Calculated properties

## monoclinic ordered Hf0.5Zr0.5S2 (P2/m), two-dimensional structure, 1 ML
vdW-DF-cx results
E_vac − E_VBM: 6.31 eV